First-principles data

Q: What does r²SCAN + spin-orbit coupling give for Ca$_{2}$BiH (space group P4/nmm, no. 129)?
A: The valence-band spin-splitting energy is 0.00 meV, the linear spin-splitting coefficient for holes is 0.00 eV Å, the energy separation of the spin-split conduction bands is 0.00 meV and the CB spin-splitting coefficient α is 0.00 eV Å.